Computed values

When the band of the symmetric Si-C stretch of CH3 bonded to Si (mixed with the symmetric Si-O stretch of O bonded to two Si; one mode per cell) at the reacting site before the step O-SiMe3* + MoO2Cl2 → O-MoO2Cl* + SiMe3Cl (earlier: SiMe3(NMe2) binds at O-H and loses NMe2 as HNMe2) on α-cristobalite SiO2(101) surface with 4.9 single silanol groups per nm² (cell area 1.6 nm²) is calculated with DFT-PBEsol (remark: not checked against measurements; less sure, as it couples to atoms that were held), the absolute IR intensity A per cell (E-field perpendicular to the surface) is 5.0 km/mol.